{"formula": "In-Ga-Zn oxide (amorphous, 1:3:2 metal atomic ratio)", "case": "Zn atom (bonded to 4 O at 1.85 to 2.05 Å), quenched sample no. 1, free of defects", "xc": "r2SCAN with semicore states", "remark": "such values missed their lab check; a learned potential made the glass", "⁶⁷Zn C_Q [MHz]": -28.8}
{"formula": "amorphous InGaZnO4 of low density (4.75 g/cm³)", "case": "O atom (of a hydroxyl; neighbours In at 2.18 Å (which has 5 O), In at 2.20 Å (6 O); H at 0.970 Å; 0.97 Å from the defect) at interstitial H (charge +1; as a hydroxyl; nearest metals In at 2.6 Å, In at 2.6 Å, Ga at 2.8 Å, Zn at 3.4 Å and In at 3.5 Å)", "xc": "HSE06 on r2SCAN geometries", "remark": "such values missed their lab check; a learned potential made the glass", "C_Q(¹⁷O) [MHz]": -6.47, "EFG tensor asymmetry": 0.50}
{"formula": "SrPtIn2", "sg": "Cmcm", "case": "r2SCAN structure, axes a < c < b", "xc": "r2SCAN+SOC", "mean Fermi velocity vF [×10⁵ m/s]": 6.54}
{"formula": "wurtzite GaN with In on 8.33% of the cation sites", "case": "(0001) film at +2% biaxial strain, one quasi-random Ga44In4N48 cell", "xc": "r2SCAN+rVV10", "calculated density [g/cc]": 6.074, "effective polar optical phonon frequency in the plane normal to c [cm⁻¹]": 516, "effective polar phonon frequency along the c axis [cm⁻¹]": 505}
{"formula": "added Mo atom in a-SiN:H (H content 20 at.%)", "case": "q = +1, mean over supercells", "xc": "r2SCAN", "remark": "the glass is a bond-switching model", "Mo Bader charge, initial configuration of migration [e]": 1.54, "total spin magnetic moment at the initial NEB endpoint [Bohr magnetons]": 3, "nearest-neighbour distance of Mo in the initial state of migration [angstrom]": 1.71, "glass strain energy at the initial minimum of the migration path [eV]": 5.66}
{"formula": "nitrogen incorporated in place of oxygen in an amorphous In-Ga-O network (In-to-Ga ratio of 2 to 1)", "case": "parent site O, CN = 3: Ga (1.90 Å), In (2.03 Å), In (2.18 Å)", "xc": "r2SCAN", "remark": "a learned potential made the glass; not checked against measurements, and a related check on crystals missed; a single hole may be bound too weakly; one site in one model", "U_eff [eV]": 0.24}
{"formula": "HBr/a-HfO₂ (coverage 7.5 nm⁻², clean starting surface)", "case": "1.20 nm² surface cell", "xc": "r2SCAN+rVV10", "remark": "a rebuilt layer, which a real surface needn't reach; one patch of a glass that a learned potential made", "vacuum-level shift ΔE_vac from the unmodified surface, with the slab-interior potential as reference [eV]": 1.14}
{"formula": "a-Al₂O₃ with an OH site density of 7.2 sites/nm²", "case": "reaction [C2F3O2]* + Mo(CO)6 → [C2F3O2]Mo(CO)5* + CO at a full inhibitor layer of CF3COOH (bound by CF3COOH + OH* → C2O2F3* + H2O; 3.6 per nm²), less one molecule per cell,, 1.11 nm² slab cell, gas phase at 10 Pa", "xc": "transition-state theory on optB88-vdW//r2SCAN+rVV10", "remark": "not checked against measurements; one patch of a glass that a learned potential made; the slab has a lower form; with estimated vibrations", "Arrhenius activation energy at 250 °C, relative to the adsorbed state [eV]": 1.53, "log10 of the forward rate constant from the adsorbed state (s⁻¹) at 250 °C": -1.7, "log10 of the back-reaction rate constant in s⁻¹ at 250 °C": 11.1, "log10 of the first-order rate constant for desorption of the gaseous product in s⁻¹ at 250 °C": 12.9, "lg of the reactive collision probability at the surface at 250 °C": -7.7}
{"formula": "Mo (molybdenum)", "sg": "Im3̄m, no. 229", "case": "freestanding 1.69-nm-diameter nanowire oriented along the [100] direction, 45 atoms per unit cell, T = 300 K, transport along the wire axis", "xc": "r2SCAN", "remark": "not checked against measurements", "ballistic conductance Gb with EF shifted by -0.2 eV [G₀]": 27.5, "ballistic conductance Gb with EF shifted by -0.1 eV [G₀]": 30.5, "ballistic conductance Gb with EF shifted by +0.1 eV [G₀]": 30.7, "ballistic conductance Gb with EF shifted by +0.2 eV [G₀]": 30.7}
{"formula": "the gas-phase ligand exchange Nb(CH3)3Cl2 + Al(CH3)3 → Nb(CH3)4Cl + Al(CH3)2Cl", "xc": "PW6B95-D3(BJ)//ωB97X-D3(BJ)", "remark": "not checked against measurements", "ΔH_rxn at 298 K [kJ mol⁻¹]": 17.8}
{"formula": "CH₃C(O)CHC(CH₂)O* dissociation to CH₂C(O)CHC(CH₂)O* + H* at the (0001) surface of cobalt", "xc": "rev-vdW-DF2", "remark": "not checked against measurements", "ΔrE for separately adsorbed species [eV]": -0.13}
{"formula": "α-cristobalite SiO2(101) with 4.9 single silanols per nm²", "case": "reaction O-Hf(C5H5)(NMe2)2* + H → O-Hf(C5H5)(NMe2)* + HNMe2 (ligand's removal by a hydrogen atom; following O-H* + HfCp(NMe2)3 → O-Hf(C5H5)(NMe2)2* + HNMe2; the grafted Hf is bonded to one O of the surface), 1.63 nm² cell", "xc": "HSE06-D3(BJ)//r2SCAN+rVV10", "remark": "not checked against measurements", "energy of the separated products relative to the separated reactants, at the best site found [eV]": -0.26}
{"formula": "gaseous SnF2I", "case": "name: difluoroiodotin", "xc": "ωB97M-V//ωB97X-D3(BJ)", "I 5p character of the vertically ionized orbital [%]": 30, "Sn 5s character of the vertically ionized orbital [%]": 29, "Sn 5p character of the vertically ionized orbital [%]": 22, "F 2p character of the vertically ionized orbital [%]": 14, "RMS radius of the orbital vacated by vertical ionization [angstrom]": 2.1}
{"formula": "hydroxylated m-ZrO₂(1̄11) surface (4.5 bridging OH/nm²)", "case": "reaction C6H6N* + H* → aniline at a full inhibitor layer of aniline (bound by aniline + OH* → C6H6N* + H2O; 2.3 per nm²), 1.33 nm² supercell", "xc": "transition-state theory on HSE06-D3(BJ)//r2SCAN+rVV10", "remark": "r2SCAN+rVV10 missed its lab check on layers' densities and losses", "kB T² d ln k_fwd/dT at 250 °C [eV]": 0.22, "log10 k_fwd (k_fwd in s⁻¹) at 250 °C": 10.5, "log10 of the back-reaction rate constant in s⁻¹ at 250 °C": 10.1, "Arrhenius activation energy of the gaseous product's desorption step, 250 °C [eV]": 1.80, "log10 of the first-order rate constant for desorption of the gaseous product in s⁻¹ at 250 °C": 0.7}
{"formula": "CuAu-ordered Ga₀.₅Al₀.₅As", "sg": "P4̄m2, no. 115", "case": "ruthenium substituting for aluminum (RuAl), alloy with ordered site occupancies", "xc": "r2SCAN with HSE06 band edges", "highest stable charge state [e]": 1}
{"formula": "Ru-for-Al substitution at the Σ7 (321)[1̄11] STGB of CsCl-type RuAl", "case": "a single antisite in a boundary cell of area 1.00 nm²", "xc": "PBEsol", "remark": "not checked against measurements", "lowest segregation energy, referenced to a substitutional site in bulk RuAl (negative values favour segregation) [eV]": -0.67}
{"formula": "one Li atom on free-standing graphene with a single C vacancy, at 2% biaxial tension", "xc": "RPBE on r2SCAN+rVV10 geometries", "remark": "not checked against measurements", "out-of-plane migration barrier through the layer from the landing site [eV]": 2.44}
{"formula": "bare NiAl(110)", "case": "surface Al atom (bonded to 6 Ni and 4 Al, and to Cl of the adsorbate; 0.1 Å above the adsorbate-free surface's top heavy atom; one of 4 alike) beside intact adsorbed TaCl5, coverage 1.08 per nm²", "xc": "RPBE ΔSCF on r2SCAN+rVV10 geometries", "remark": "its lab check passed, but had no case like this", "ΔBE(Al 2p3/2) vs. the substrate peak [eV]": 0.41}
{"formula": "elementary step Ru(C₂H₅)(CO)* + * → Ru(CO)* + C₂H₅* on Ru(101̄5)", "xc": "r2SCAN+rVV10//rev-vdW-DF2", "remark": "this method puts whole depositions too far uphill", "ΔrE for separately adsorbed species [eV]": -0.12}
{"formula": "aqueous species NbOCl₂(OH)₃²⁻", "case": "distorted octahedral, S = 0", "xc": "B3LYP-D4/C-PCM with no outer waters", "smallest bond length between Nb and Cl [angstrom]": 2.580, "longest Nb–Cl bond distance [angstrom]": 2.869, "d(Nb–O_oxo) [angstrom]": 1.744, "min. bond length (Nb-OH) [angstrom]": 1.987, "maximum Nb–OH bond distance [angstrom]": 1.993}
{"formula": "H-covered Si(001)-2×1", "case": "reaction SiH3CH3(g) + H* → SiH2CH3* + H2(g) (exchange with a surface group; the two bonds swap partners) at a surface Ge atom next to Ge, 2.36 nm² cell", "xc": "transition-state theory on HSE06-D3(BJ)//r2SCAN+rVV10 with a ωB97M-V cluster correction", "remark": "not checked against measurements", "base-10 logarithm of the forward reaction rate constant (s⁻¹) from the adsorbed complex at 800 °C": 2.4}
{"formula": "hexagonal boron nitride", "case": "barium substituting for boron (BaB)", "xc": "r2SCAN+rVV10", "Q_Bader(Ba), q = -1 [e]": 1.41}
{"formula": "gas-phase dissociative electron attachment e⁻ + Mo(iPr)Cl5 → MoCl5⁻ + iPr", "xc": "ωB97M-V//ωB97X-D3(BJ)", "remark": "not checked against measurements", "0 K thermochemical threshold energy [eV]": -3.94}
{"formula": "elementary step Al(N(CH₃)₂)(CH₃)* ⟶ Al(CH₃)* + N(CH₃)₂* on Al/Sc-terminated Al₃Sc(111)", "xc": "optB88-vdW//rev-vdW-DF2", "remark": "the same calculation in rev-vdW-DF2 missed its lab check; the saddle has no imaginary mode on a rigid slab", "forward barrier Ea,fwd, referenced to the adsorbed reactant [eV]": 0.73}